Computed values

Within GGA-PBEsol, the (11-20) face of Al4N3P in P3m1 (4.9 Å film) is found to have a surface energy of 1.34 J/m².

Within r²SCAN, a neutral Ru vacancy in RuRhCo in I4mm (27-atom cell, from the pure elements) is found to have a defect formation energy of 1.60 eV.

Within r²SCAN, Sb substituting for Sn in Rh3Sn in Pm-3m (1 in 8) is found to have a lattice constant a of 3.924 Å, a mean distance from the doped site to its 12 nearest neighbours of 2.770 Å and a change in volume per atom of 0.031 %.

Within rVV10, Fe incorporated on the Mo sublattice (next to 6 Te) in Mo3NbSe4Te4 in P3m1 (8.33% Fe) is found to have a lattice constant a of 3.511 Å, a lattice constant c of 27.13 Å, a mean distance from the doped site to its 6 nearest neighbours of 2.668 Å and a change in volume per atom of -0.382 %.

Pb incorporated on the vanadium sublattice in Si2V in P3_212 (1 in 9) was studied in r²SCAN, where its lattice constant a equals 4.587 Å, its lattice constant c equals 6.509 Å, its mean distance from the doped site to its 10 nearest neighbours equals 2.785 Å and its change in volume per atom equals 5.993 %.

Within LDA, the (100) face of GeSc2Te4 in I-4m2 (5.9 Å film) is found to have an electron affinity of 4.52 eV.

A neutral Si vacancy defect in BFe6Si2 in P31m (27-atom cell) was studied in GGA-PBEsol, where its density of states within about 0.4 eV of the Fermi level equals 0.730 states/eV per atom, its spin polarisation near the Fermi level equals -22.87 %, its net spin moment of the cell equals 35.55 μB and its largest spin moment on one atom equals 2.253 μB.

The (100) face of CrO4Pd in I4_1md (9.5 Å film) was studied in HISS, where its largest spin moment on one atom equals 1.847 μB.

Within GGA-PBEsol, the (001) face of MoSi4Ti in C2/m (7.1 Å film) is found to have a work function of 4.36 eV.

A 2D form of SbSe3Si in R-3 (2 layers) was studied in r2SCAN+D3(BJ), where its cleavage energy equals 0.30 J/m².

Within HSE, the (001) face of Rh2Ru in I4/mmm (11.3 Å film) is found to have a density of states within about 0.2 eV of the Fermi level of 0.785 states/eV per atom.

Within rVV10, a 2D form of ClGa in C2/m (3 layers) is found to have a computed band gap of 0.21 eV.

Within GGA-PBEsol, Hf incorporated on the Ta sublattice in Au5Ta in Amm2 (1 in 6) is found to have a substitution energy of -1.28 eV.

Within GGA-PBEsol, ScFe8Al3 in P3m1 is found to have a density of states within about 0.4 eV of the Fermi level of 1.081 states/eV per atom, a spin polarisation near the Fermi level of -1.09 % and a largest spin moment on one atom of 1.237 μB.

Neutral Pd on the Rh site in BMgPdRh2 in P4/mmm (30-atom cell, from the pure elements) was studied in r2SCAN+SOC (remark: doubtful: it includes the strain energy of another functional's geometry), where its defect formation energy equals -0.40 eV.

Within r2SCAN+SOC, the (100) face of MgPt2SrTi in I-4m2 (6.4 Å film) is found to have a work function of 3.48 eV.